DFT results

La$_{8}$Fe$_{4}$Ti$_{4}$As$_{3}$N$_{12}$S in P4mm by r²SCAN => site magnetic moment (max.) 2.91 μ_B, μ$_{0M}$ 0.00 T, abs(P(E$_{F}$)) 0.00 %, ferromagnetic stabilization energy relative to the lowest competing magnetic order -184 meV per magnetic atom
FeInIrS$_{5}$ in C2/m by HSE06+D3 => site magnetic moment (max.) 3.32 μ_B, μ$_{0M}$ 0.00 T, ferromagnetic stabilization energy relative to the lowest competing magnetic order -98 meV per magnetic atom